Simulation summary

formula & symmetry & theory & remark & bulk modulus [GPa] \\
\hline
TlSiO$_{3}$ & P$\bar{3}$1m, No. 162 & SevenNet-0 (machine-learned potential) & - & 70 \\
CdGa$_{2}$O$_{4}$ & P$\bar{4}$2m, No. 111 & GFN1-xTB (tight binding) & - & 41 \\
TiMo$_{2}$SiC$_{4}$ & P3m1, No. 156 & PBEsol & - & 191 \\
Ta4CSb2P & P-3m1 & PBEsol & - & 171 \\
BaCaZn$_{2}$Ge$_{2}$ & P$\bar{3}$m1, No. 164 & MACE-MPA-0 (machine-learned potential) & - & 40 \\
YCuOTe & P4/nmm, No. 129 & PET-OMAD-S (machine-learned potential) & - & 77 \\
InBiS$_{2}$ & R3m, No. 160 & r2SCAN & - & 24 \\
Li$_{2}$Sr$_{2}$PBi & P$\bar{6}$m2, No. 187 & PET-OMat-S (machine-learned potential) & - & 35 \\
L12 FeCu3 & Pm-3m & rVV10 & not the ground state & 140 \\
Sr2AuSb & P4/mmm & PBEsol & - & 42 \\
AgNaSn2Br6 & R3 & SevenNet-0 (machine-learned potential) & - & 6 \\
W$_{5}$Ru$_{3}$ & Pm, No. 6 & MACE-MPA-0 (machine-learned potential) & - & 269 \\
MgHg$_{4}$O$_{5}$ & I$\bar{4}$, No. 82 & MACE-MPA-0 (machine-learned potential) & doubtful: the cell is unstable against strain in DFT & 93 \\
SrGeCl$_{6}$ & Fm$\bar{3}$m, No. 225 & PBEsol & - & 25 \\
SiBiTe$_{3}$ & R$\bar{3}$, No. 148 & PET-OMat-S+D3(BJ) (machine-learned potential) & - & 25 \\
Hf$_{2}$WSn$_{3}$ & R$\bar{3}$m, No. 166 & PET-OMAD-S (machine-learned potential) & - & 129 \\
HfPtS$_{3}$Te & P3m1, No. 156 & rVV10 & - & 41 \\
La$_{2}$Pt$_{2}$Hg & Immm, No. 71 & SevenNet-0 (machine-learned potential) & doubtful: it relaxed to a cell whose proportions differ from the given one's by over 8% & 82 \\
Sn2GeSi & R3m & PBEsol & - & 57 \\
Ti$_{3}$RePd$_{2}$ & P4/mmm, No. 123 & PET-OMat-S (machine-learned potential) & - & 164 \\
CaV$_{2}$Ga$_{4}$ & I4/mmm, No. 139 & HSE06 & - & 111 \\
B$_{4}$N$_{2}$PAs & P3m1, No. 156 & PBEsol & - & 204 \\
MgRuGa & Pmmm & SOGGA & - & 111 \\
La$_{2}$Zn$_{3}$ & P$\bar{3}$m1, No. 164 & PBEsol & doubtful: two programs disagree under PBEsol & 42 \\